Formula; Symmetry; Theory; Result
MgSe3Zn2; Cmc21; HSEsol; calculated energy band gap 2.82 eV
BaPd2P2; I4/mmm; r²SCAN; V/N 19.0 Å3/atom
MnTa8; I4/mmm; r²SCAN, from the optical spectrum; ħω_p (Drude) 5.81 eV
Au3Bi2In(010) surface; Cmcm; r²SCAN+rVV10; specific surface energy 0.76 J m-2